We ran HSE06+D3(BJ) on PoCl [C2/m] and found that its cell volume per atom is 29 Å3/atom.

When NbSi4C5 [I-4] is calculated with DFT-PBEsol, the formation energy from the elements is 0.0 eV/atom.

We ran DFT-r2SCAN on Al3As2Sb [I-4m2] and found that its orientationally averaged effective hole mass (harmonic average) is 0.245 m_e.

We ran DFT-PBEsol on CdNi6Ta [P4/mmm] (on the lattice of TaNi6In) and found that its ρ(300 K) is 18 uOhm cm.

When CaSn4S5 [Immm] is calculated with DFT-HSE06, the ρ is 4.585 g cm⁻³, the average nearest-neighbor distance is 2.876 Å, the lattice constant a is 4.101 Å, the b is 5.798 Å, the lattice parameter c is 20.57 Å and the mean Sn–neighbor distance (6 nearest neighbors) is 2.911 Å.

When WMnB4 [Immm] is calculated with OFR2 (remark: doubtful: the cell and its end members may not have kept one structure), the formation energy referenced to the P6/mmm phases of MnB2 and WB2 is -1.531 meV per atom.

We ran HISS on AlZr2C [P6_3/mmc] (on the lattice of Ti2AlC) and found that its D(E) averaged from about 0.2 eV below to about 0.2 eV above EF is 0.285 states/eV per atom.

We ran optB88-vdW on AlGa2In2As5 [I-4m2] and found that its calculated VBM–CBM gap is 0.0 eV.

We ran mBJ on BaTa2O6 (barium metatantalate) [P-31m] (-1.5% biaxial strain in the (11-20) plane) and found that its calculated VBM–CBM gap is 5.7 eV. In the lab, unstrained BaTa2O6 (orthorhombic) shows a band gap of 4.1 eV.

We ran DFT-HSE06 on W3Hf2 [R-3m] and found that its D(E) averaged from about 0.2 eV below to about 0.2 eV above EF is 0.697 states/eV per atom, its G_Hill is 72.25 GPa, its isotropic Young's modulus in the Voigt–Reuss–Hill (VRH) scheme is 194.0 GPa, its elastic tensor component C11 is 294.3 GPa, its elastic tensor component C12 is 152.0 GPa and its elastic tensor component C13 is 155.2 GPa.

When GaAlS3 [R32] is calculated with r²SCAN0, the calculated minimum direct band gap is 3.548 eV.

When BaPtWO6 [P312] is calculated with HISS, the calculated VBM–CBM gap is 4.1 eV.